Calculated properties

G0W0@ωB97X-D3(BJ)//ωB97X-D3(BJ) predicts that gaseous EtCpH (name: 1-ethylcyclopentadiene) has a binding energy of occupied level 13 (counted from the highest, with levels of like energy grouped) of 17.3 eV and a binding energy of occupied level 14 (counted from the highest, with levels of like energy grouped) of 18.1 eV.

rev-vdW-DF2 predicts that atomic Cl on Ni–Si-terminated NiSi(111) in the presence of 5.2 adsorbed CH3 per nm² (supercell area of 1.16 nm²) (remark: this method missed its lab check on clean surfaces) has an adsorption energy (negative if bound) of -3.10 eV and a change in adsorption energy from the clean surface (positive if weaker) of 0.74 eV.

r²SCAN with semicore states predicts that an In atom (bonded to 5 O at 2.07 to 2.23 Å) in amorphous indium-zinc oxide (5:1 In:Zn) (sample 4, generated by quenching, no defect introduced) (remark: such values missed their lab check, which had only other elements; a learned potential made the glass) has a quadrupole coupling C_Q of ¹¹⁵In of -164 MHz.

rev-vdW-DF2 gives the reaction cyclo[C(O)CH2CH2CHCHCH2CH2CH]* → cyclo[C(O)CH2CH2CCHCH2CH2CH]* + H* on Pt(111) a C-H distance in the transition state (breaking bond) of 1.57 Å, a magnitude of the transition state's imaginary frequency (rigid slab) of 761 cm-1, a net Bader charge on the adsorbate in the transition state of -0.05 e and a zero-point correction to the forward barrier of -0.15 eV.

r²SCAN with a full core hole predicts that an O atom (neighbours Ga at 1.78 Å (which has 4 O), In at 2.05 Å (5 O), In at 2.18 Å (6 O)) in amorphous In-Ga-Zn oxide (In:Ga:Zn = 2:3:1) (defect-free, quenched sample 5, 1 eV broadening, energy scale calibrated to ZnO's measured peak) (remark: such values missed their lab check; a learned potential made the glass) has an onset of the O K-edge absorption (where the cross-section reaches 0.25 Mb) of 531.96 eV, a centroid of the O K-edge absorption (over 528 to 548 eV) of 538.50 eV, a peak energy of the O K-edge absorption (1st of 3 peaks) of 533.5 eV, a peak energy of the O K-edge absorption (2nd of 3 peaks) of 537.6 eV and a peak energy of the O K-edge absorption (3rd of 3 peaks) of 540.1 eV.

r²SCAN+rVV10 predicts that a free-standing (010) film of 6 cation layers cut from monoclinic (P21/c) Hf0.5Zr0.5O2 (Hf and Zr in alternate planes, with 1 × (3 O replaced by 2 N) on each face per 27 Å² cell) (remark: the same calculation in HSE06 missed its lab check; the k-mesh can miss a band edge) has an ionisation energy (from the bulk band edge, face with the higher vacuum level) of 6.23 eV.

transition-state theory with Eckart tunneling on CCSD(T)//ωB97X-D3(BJ) predicts that the gas-phase proton-transfer reaction GeCl2(OCH3)2 + CH3OH → GeCl(OCH3)3 + HCl (remark: the same calculation in ωB97M-V missed its lab check on rates; its basis overbinds saddles with such heavy atoms, so the barrier is probably too low) has a log10 of the rate constant in cm³ molecule⁻¹ s⁻¹ (100 °C, high-pressure limit) of -23.0, a log10 of the rate constant in cm³ molecule⁻¹ s⁻¹ (200 °C, high-pressure limit) of -21.2, a log10 of the rate constant in cm³ molecule⁻¹ s⁻¹ (300 °C, high-pressure limit) of -20.1 and a log10 of the rate constant in cm³ molecule⁻¹ s⁻¹ (400 °C, high-pressure limit) of -19.2.

PW6B95-D3(BJ)//ωB97X-D3(BJ) predicts that the reactant complex of the gas-phase abstraction Al(CH3CH(CH3)O)(CH3)2 + Cl → Al(CH3CH(CH3)O)(CH2)(CH3) + HCl (doublet) (remark: not checked against measurements) has an enthalpy at 298 K relative to the separated reactants of -196.7 kJ/mol.

optB88-vdW//rev-vdW-DF2 gives the reaction H2* + F* → HF* + H* on Mo(321) precovered with 10.8 F per nm² (1.11 nm² cell) (remark: the same calculation in rev-vdW-DF2 missed its lab check on clean surfaces' barriers) an activation barrier from the separately adsorbed reactants of 1.07 eV and a reverse activation barrier from the separately adsorbed products of 0.69 eV.

DFT-r2SCAN predicts that the (Si(N)–H(i)) defect complex in beta-Si3N4 (3-fold Si-coordinated N site, mean distance 1.74 Å, total magnetic moment 1 μB for q = +1 and 0 μB for q = 0) (remark: one charge is never the lowest (negative U); such barriers missed their lab check, and real ones can be far lower) has a Marcus capture barrier (electron capture at charge +1) of 1.87 eV, a classical capture barrier from the configuration-coordinate curves (hole capture at charge 0) of 0.02 eV and a Marcus capture barrier (hole capture at charge 0) of 0.03 eV.

PBEsol on HSE06 geometries predicts that an O vacancy with added N (charge +5; 0.5 Å into the amorphous InGaZnO4 from the interface; nearest its centre are N at 0.0 Å, O at 1.2 Å and O at 1.4 Å) in a stack of a-SiO2/a-InGaZnO4 stack (remark: atoms' shifts narrowly missed their lab check; one small model of the interface; includes a wider rearrangement of the stack; an unsure alignment; atoms move off their sites; the passivant doesn't stay bonded at the defect) has an initial-state O 1s binding-energy shift caused by the defect (one atom 3.5 Å from the defect's centre, the higher in value of 2 sorts there) of 0.80 eV, an initial-state Si 2p binding-energy shift caused by the defect (one atom 3.5 Å from the defect's centre) of 1.18 eV, an initial-state O 1s binding-energy shift caused by the defect (one atom 3.6 Å from the defect's centre) of 0.12 eV and an initial-state Zn 2p binding-energy shift caused by the defect (one atom 3.7 Å from the defect's centre) of 0.33 eV.

DD-RSH-CAM predicts that Nb(Si) in Si2CN4 (Aea2) (remark: less sure for a partly filled d or f shell; this method missed its lab check) has a transition level above valence band (+1/0) of 3.40 eV, a transition level below conduction band (+1/0) of 4.06 eV, a transition level above valence band (0/-1) of 4.83 eV and a transition level below conduction band (0/-1) of 2.63 eV.

DFT-r2SCAN gives the (Si(Ga)–Vac(Ga)) defect complex in wurtzite GaN (charge -1, C1 symmetry, local vibrational mode: the 2nd highest of 6 found about its light atoms, mostly of atoms other than the defect's Si) (remark: the defect has a further local mode, which wasn't calculated; may lie within the host's longitudinal optical band) an isotope shift of the harmonic wavenumber (³⁰Si in place of ²⁸Si at the defect's Si) of -1.9 cm-1.

DFT-r2SCAN gives an O atom (bonded to 3 In and 1 Zn; 3.48 Å from the defect) at an O vacancy holding one H (charge +1; as H on metal; the missing O was bonded to 3 In; nearest metals In at 2.0 Å, In at 2.3 Å, In at 3.4 Å, In at 3.6 Å and In at 3.8 Å) in amorphous indium-zinc oxide (2:1 In:Zn) (remark: not checked against measurements; a learned potential made the glass; without the cell's charged background, about 0.2 eV higher per unit of positive charge; with the core hole its sign may differ) an initial-state O 1s binding-energy shift (relative to its element's mean in the defect-free film) of 0.50 eV and an initial-state O 1s binding-energy shift (relative to the same atom without the defect) of 0.10 eV.

DFT-HSE06 gives V_O+F near the SiO2-on-Si(001) interface (model 3) (at a depth of 0.3 Å in the Si from interface 1) (remark: one site in one model) a net spin moment (charge state 0) of 1 μB, a length of the F atom's shortest bond, to Si (charge state 0) of 1.607 Å, an intrinsic atomic orbital (IAO) charge of the F atom (charge state 0) of -0.53 e and a largest Hirshfeld spin of one atom, on Si (charge state 0) of 0.48 μB.

optB88-vdW//rev-vdW-DF2 predicts that Si3H8(ads) → SiH3SiHSiH3(ads) + H(ads) on TiSi2(111) (C54 phase, Si termination, I precoverage 5.9 nm⁻²) (supercell area of 1.36 nm²) (remark: the same calculation in rev-vdW-DF2 missed its lab check on clean surfaces' barriers; it may split as it lands; the layer has a lower arrangement that the search missed) has an activation barrier from the adsorbed reactant of 1.27 eV.

rev-vdW-DF2 gives the reaction Cu(hfac)(vtms)* → Cu(CF3C(O)CC(CF3)O)(vtms)* + H* on Al/Cu-terminated θ-CuAl2(101) (hfac: hexafluoroacetylacetonate, vtms: vinyltrimethylsilane, SiC5H12) (remark: a much lower path may exist) a C-H distance in the transition state (breaking bond) of 1.48 Å, a magnitude of the transition state's imaginary frequency (rigid slab) of 896 cm-1, a net Bader charge on the adsorbate in the transition state of -1.50 e and a zero-point correction to the forward barrier of -0.17 eV.

ωB97X-D3(BJ) gives the transition state of the gas-phase protolysis Ta(CH3O)2(CH3)Cl2 + CH3OH → Ta(CH3O)3Cl2 + CH4 (singlet path) a H-C distance (forming bond) of 1.43 Å and a H-C Mayer bond order (forming bond) of 0.39.

r²SCAN-D4//rev-vdW-DF2 predicts that the sublimation 1/2 Mg2(tBu)4(s) → MgC8H18(g) (molecular solid crystallizing in P21/c, primitive cell containing 4 formula units) (remark: the same calculation in rev-vdW-DF2 missed its lab check on differences between like compounds) has a static sublimation energy (no vibrations) of 125.4 kJ/mol and a sublimation enthalpy at 298 K (estimated as the static energy minus 2RT) of 120.4 kJ/mol.

r²SCAN+rVV10 on rev-vdW-DF2 geometries predicts that an ordered monolayer of the carboxylic acid C19H38O2 (R-COOH → RCOO* + H*, R = octadecyl, H* on a surface anion) on bare tetragonal SrTiO3(001), TiO2-ended (4.95 molecules per square nanometre, with 3 in the computational cell) (remark: not checked against measurements) has a reaction energy per molecule (from the uncoated surface and the gas, negative if favourable) of -3.44 eV.

HSE06 (partly with r²SCAN force constants) + T-matrix and Boltzmann transport predicts that Pd(Zn) in wurtzite ZnO (P63mc) (orientation-averaged, defect charge +1, spin moment 3 μ_B, concentration 1·10²⁰ cm⁻³, neglecting scattering by free electrons and holes) (remark: the same calculation in r2SCAN missed its lab check on dopants that give free carriers; the defect's scattering is probably a little low; leaves out scattering by the defect's spin or reorientation) has a lattice thermal conductivity at 300 K (free paths limited by boundaries to 20 nm) of 9.35 W/(m K), a lattice thermal conductivity at 300 K (free paths limited by boundaries to 100 nm) of 17.1 W/(m K) and a lattice thermal conductivity at 300 K (free paths limited by boundaries to 1000 nm) of 27.7 W/(m K).

DFT-HSE06 predicts that the (B(Mg)–N(O)) defect complex in B1 MgO (charge -1, spin 1/2, about Cs symmetry, nucleus: O with 1 B at 1.50 Å and 5 Mg at 2.10 to 2.35 Å, 1.5 Å from the atom with the most spin) (remark: this charge is never the stable one) has an isotropic ¹⁷O hyperfine coupling a of -95.1 MHz, an axial ¹⁷O hyperfine coupling b (A∥ = a + 2b) of -7.72 MHz, a quadrupole coupling eQVzz/h of ¹⁷O of -3.89 MHz, a field-gradient asymmetry η of 0.52, a net spin on the atom (in its Voronoi cell) of 0.055 electrons and a net s spin on the atom (in its PAW sphere) of 0.010 electrons.

DFT-HSE06 gives Sn(Se) in Zn3MgSe4 (P-43m) (ordered alloy) (remark: the host's gap may be too narrow) a transition level above valence band (0/-1) of 1.91 eV and a transition level below conduction band (0/-1) of 0.73 eV.

r²SCAN-D4/SMD//B3LYP-D4 with no outer waters gives the aqueous equilibrium [Sc(H2O)7]³⁺ + Br⁻ ⇌ [ScBr(H2O)5]²⁺ + 2 H2O (remark: the same calculation in ωB97M-V/SMD missed its lab check; the method's mean absolute error on like measurements is 10.1 log units) a log10 of the binding constant at 25 °C of 5.7.

HSE06 ΔSCF on r²SCAN geometries predicts that the nearest metal to an H on metal at an O vacancy holding one H (charge +1) in amorphous indium-gallium oxide (1:1 In:Ga) (remark: not checked against measurements; a learned potential made the glass; some sites aren't minima in HSE06; some sites include a lasting rearrangement of the glass) has a scatter (1σ) of the core-level In 3d binding-energy shift (over 7 sites where that is In) of 0.25 eV.

r²SCAN+rVV10 predicts that the reaction La-O + HBr → La-Br + H-O of one molecule with one La-O bond in amorphous phase of La2O3 (one representative bond of length 2.41 Å between the attacked La (bound to 6 O) and the departing O (bound to 4 La, at 95°, 98° and 110° to the bond)) (remark: this method missed its lab check on reaction energies; a learned potential made the glass; other bonds change too; the search is unsure in glasses with a metal; the molecule falls apart with no barrier; the attacked bond doesn't fully break) has a free energy of reaction (each gas at 1 bar, 25 °C) of -0.56 eV, a free energy of reaction (each gas at 1 bar, 400 °C) of 0.06 eV and a free energy of reaction (each gas at 1 bar, 900 °C) of 0.85 eV.

G0W0@ωB97X-D3(BJ)//ωB97X-D3(BJ) gives gaseous GaMe2(CF3) (name: dimethyl(trifluoromethyl)gallium) a binding energy of occupied level 1 (counted from the highest, with levels of like energy grouped) of 10.7 eV.

RPBE//r²SCAN+rVV10 gives the reaction O-Ti(C5H5)(NMe2)2* + O3 → O-Ti(NMe2)2(C5H5O3)* (oxidant's insertion; following O-H* + TiCp(NMe2)3 → O-Ti(C5H5)(NMe2)2* + HNMe2; the grafted Ti is bonded to one O of the surface) on alpha-cristobalite SiO2 (101) surface, single silanol coverage 4.9 /nm² (1.63 nm² supercell) (remark: not checked against measurements; an electron probably moves on adsorption; the surface has already gained unpaired spins) an adsorption energy before reaction (negative if bound) of -0.60 eV.

ωB97M-V/C-PCM//B3LYP-D4 gives Ge–Ge bond scission in GeH2(OH)-GeH3 (Ge cluster model) by aqueous OH⁻ in the presence of N(CH3)4⁺ (associative route in 1 M pre-associated etchant with 3 extra explicit solvent waters) (remark: this method missed its lab check) a Gibbs energy of the product complex relative to the separated reactants (25 °C) of 9.4 kJ/mol.

DFT-r2SCAN predicts that the (Mo(W)–H(i)) defect complex in tungstenite (WS2) (P63/mmc) (2H, expt. lattice, -1 charge state) has a Bader charge of S (mean over 2 atoms 4.1 Å from the defect's centre) of -0.68 e, a Bader charge of S (one atom 4.2 Å from the defect's centre) of -0.70 e, a Bader charge of W (one atom 4.7 Å from the defect's centre) of 1.34 e and a Bader charge of S (one atom 5.1 Å from the defect's centre) of -0.68 e.

harmonic transition-state theory on rev-vdW-DF2 gives the reaction Co(cyclo[C(CHCH3)CHCHCHCH])(EtCp)* → Co(EtCp)* + cyclo[C(CHCH3)CHCHCHCH]* on Si-terminated CoSi2(111) precovered with 16.1 Si per nm² (supercell area of 1.49 nm²) (remark: this method missed its lab check on clean surfaces' barriers; DFT didn't follow the whole path) a log10 of the forward rate constant in s⁻¹ (200 °C) of -3.9, a log10 of the forward rate constant in s⁻¹ (300 °C) of -0.8, a log10 of the forward rate constant in s⁻¹ (400 °C) of 1.4 and a log10 of the backward rate constant in s⁻¹ (300 °C, per site at unit coverages) of -12.9.

binary-encounter-Bethe (BEB) theory on G0W0 levels//ωB97X-D3(BJ) gives gaseous Pb(OH) (name: hydroxolead) (remark: not checked against measurements; too low, as an outer core shell is left out) an electron-impact ionization rate coefficient (Maxwellian electrons, kT = 2 eV) of 1.1e-15 m³/s, an electron-impact ionization rate coefficient (Maxwellian electrons, kT = 3 eV) of 4.9e-15 m³/s, an electron-impact ionization rate coefficient (Maxwellian electrons, kT = 5 eV) of 1.9e-14 m³/s and an electron-impact ionization rate coefficient (Maxwellian electrons, kT = 10 eV) of 6.8e-14 m³/s.